Ni$_2$Cl$_3$Br in No. 12, nanosheet, N = 2 layers by rev-vdW-DF2 => ionization energy 6.3 eV
rock-salt YN in Fm-3m, (110) surface, 6.9 Å film by LDA => ionization energy 3.2 eV
SnSiO$_4$ in No. 65, (010) facet, film thickness 12.9 Å by r²SCAN => ionization energy 7.6 eV
SnPtTe4, (110) film, about 11 Å thick ({100} on the underlying cubic axes) by r²SCAN => ionization energy 5.0 eV
CdTe, (10-10) film, about 12 Å thick, with S for the outermost Te by LDA => ionization energy 5.7 eV
Ti$_2$N$_2$FBr, neutral Ti vacancy (4-fold site) in a sheet, 24 atoms per supercell by GGA-PBEsol (remark: doubtful) => ionization energy 7.5 eV
In$_2$PSb in No. 160, (11-20) facet, film thickness 4.4 Å by PW91 => ionization energy 5.0 eV
antifluorite potassium chloroplatinate (110) surface in Fm-3m, d_slab = 13.7 Å by PBE0@PBE => ionization energy 8.5 eV
GaAlO$_3$ in No. 148, (0001) facet, film thickness 17.7 Å by GGA-PBE => ionization energy 6.6 eV
zinc-blende InN, (110) facet, film thickness 5.4 Å by GGA-PBE => ionization energy 5.1 eV
1T-PtSe$_2$ in No. 164, nanosheet, number of layers: 1 by optB88-vdW => ionization energy 5.8 eV
WZ AlAs, (10-10) facet, film thickness 6.9 Å by revPBE => ionization energy 5.2 eV; vs measured: AlAs (F-43m): ionisation energy = 6 eV
MoWSe$_4$ in No. 12, nanosheet, number of layers: 1 by HSE06@PBE => ionization energy 5.3 eV
MoSeTe in No. 186, nanosheet, number of layers: 1 by LDA (remark: doubtful) => ionization energy 5.7 eV
SbAs in No. 160, (11-20) facet, film thickness 6.1 Å by AM05 => ionization energy 4.8 eV
Si$_2$CGe in No. 8, (010) facet, film thickness 8.6 Å by GGA-PBE => ionization energy 4.9 eV